compound, symmetry, case, theory, remark, surface energy [J/m2]
K2Na13, #136, (210) slab, r2SCAN, -, 0.21
PbGeO4, #88, (001) slab, r2SCAN, -, 0.77
Zr15WO9N16, #1, (-311) slab, r2SCAN, -, 1.48
Cu7S4, #215, (210) slab, r2SCAN, perhaps lowered by a distortion, 0.34
Sc3RuC4, #71, (101) slab, r2SCAN, -, 2.14
Y12BiTa3O28, P2, (100) surface, r2SCAN, -, 1.24
Pd3Ti2Ta2O12, #12, (110) slab, r2SCAN+U, may be polar, 1.15
In2O3, #148, (11-23) slab, r2SCAN, -, 1.27
L12 NbRu3, #221, (110) slab, r2SCAN, -, 2.71
Rb2PtTe2, #71, (130) slab, r2SCAN+rVV10, -, 0.43
Cu2InBS4, #82, (101) slab, r2SCAN, -, 0.38
Cu3MoAsSe3, #28, (201) slab, r2SCAN, may be polar, 0.67
Hf2TaW3, #166, (10-14) slab, r2SCAN, -, 3.09
MgAlB4, #191, (11-24) slab, r2SCAN+rVV10, -, 2.31
ScNi4Si, #65, "(100) slab, spin-paired calculation", r2SCAN, -, 2.14
NaSr4O4F, #87, (310) slab, PBEsol, -, 0.52